Q: What does r²SCAN give for TaNb2W2Mo in #65?
A: The density of electronic states g(E) within roughly 0.2 eV on either side of the Fermi level is 0.693 states/eV per atom, the direction-averaged ω_p is 7.466 eV and the ⟨ρλ⟩ (orientational average) is 7.063 10⁻¹⁶ Ω m².